Simulation summary

We ran HSE06 on a Si atom (bonded to 3 Si at 2.37 to 2.53 Å; 2.0 Å from the defect's centre; 3.0 Å into the Si from the interface) at a Si vacancy (charge 0; 4.8 Å into the Si from the interface) in a stack of SiO2 on Si(110) (remark: one small model of the interface) and found that its ground-state IAO charge of Si is -0.06 e.